First-principles data

We ran PET-MAD, by classical dynamics on Pb2GaF7 (space group P-1, #2) (element: F, temperature: 800, vacancies: 0) (remark: an upper limit) and found that its log10 D*(F) at 800 K (value or upper limit, perfect crystal, universal-potential MD) is -6.24 cm²/s and its log10 of the F-ion conductivity (or its upper bound) at 800 K in the defect-free crystal from MD with a universal machine-learning potential is -1.36 S/cm.
When RbPbF3 (space group Pnma) (element: F, temperature: 800, vacancies: 0) is calculated with PET-MAD, by classical dynamics, the log10 D*(F) at 800 K (value or upper limit, perfect crystal, universal-potential MD) is -5.75 cm²/s, the log10 of the F-ion conductivity (or its upper bound) at 800 K in the defect-free crystal from MD with a universal machine-learning potential is -1.09 S/cm and the universal-potential MD activation energy Q for fluorine diffusion in the ideal crystal is 0.47 eV.
When SrHgCdF6 (space group P3m1, #156) (element: F, temperature: 800, vacancies: 0) is calculated with PET-MAD, by classical dynamics, the log10 D*(F) at 800 K (value or upper limit, perfect crystal, universal-potential MD) is -5.77 cm²/s and the log10 of the F-ion conductivity (or its upper bound) at 800 K in the defect-free crystal from MD with a universal machine-learning potential is -0.45 S/cm.
When BaGaSnF7 (space group P-1) (element: F, temperature: 800, vacancies: 0) is calculated with PET-MAD, by classical dynamics (remark: an upper limit), the log10 D*(F) at 800 K (value or upper limit, perfect crystal, universal-potential MD) is -6.74 cm²/s and the log10 of the F-ion conductivity (or its upper bound) at 800 K in the defect-free crystal from MD with a universal machine-learning potential is -1.73 S/cm.
When potassium lanthanum fluoride (KLaF4) (space group P4/mmm, #123) (element: F, temperature: 800, vacancies: 0) is calculated with PET-MAD, by classical dynamics (remark: an upper limit), the log10 D*(F) at 800 K (value or upper limit, perfect crystal, universal-potential MD) is -8.38 cm²/s and the log10 of the F-ion conductivity (or its upper bound) at 800 K in the defect-free crystal from MD with a universal machine-learning potential is -3.19 S/cm.